Calculated properties

Crystal  Symmetry  Method  Lowest ω_opt(Γ) (< 0 if imaginary) [1/cm]
BaMgAgGe2  I-4m2  PET-OMAD-S (machine-learned potential)  58.77
orthorhombic NbVMo2B4  Amm2, orthorhombic  MACE-MPA-0 (machine-learned potential)  184.2
tetragonal La2Cu2Ga  P4/mbm, tetragonal  SevenNet-l3i5 (machine-learned potential)  39.18
monoclinic AsSBr  P21/m, monoclinic  rVV10  30.50
rhombohedral BaRh2Sb  R-3m, rhombohedral  PBEsol  57.40
monoclinic Mg2ZrO4  C2/m, monoclinic  MACE-MPA-0 (machine-learned potential)  120.3
tetragonal Hf4AlP  I422, tetragonal  MACE-MPA-0 (machine-learned potential)  69.83
trigonal InSnSe3  P-31m, trigonal  rVV10  35.25
trigonal Zr2Ni4GaSb  P-3m1, trigonal  PBEsol  102.9
trigonal AuInBi  P3m1, trigonal  PBEsol  27.78
Nb5Cr4Fe  P4/mmm  PBEsol  46.70
rhombohedral ScInTe2  R-3m, rhombohedral  PBEsol  59.98